Calculated properties

compound; space group; case; theory; remark; energy of formation [eV]
intermetallic Ta₄Cr₃; P6/mmm, no. 191; neutral missing Ta atom (V_Ta) (14-fold site), 28-atom cell, Cr-rich; SCAN; doubtful: it includes the strain energy of another functional's geometry; 3.41
ordered Hf₀.₈Zr₀.₂S₁.₂Se₀.₈; P3m1, no. 156; neutral Se on the S site (Se_S) (site 1 of 6), 45-atom cell, from the pure elements; HSE06+D3(BJ); doubtful: it includes the strain energy of another functional's geometry; 0.47
intermetallic Sr₃Zn₈Ga₃; P1̄, no. 2; neutral missing Ga atom (V_Ga) (5-fold site), 28-atom cell, from the pure elements; optB88-vdW; doubtful: it includes the strain energy of another functional's geometry; 1.09
MnWN2; P63/mmc; neutral W vacancy, 32-atom cell, from the pure elements; MACE-MPA-0 (machine-learned potential); -; 0.98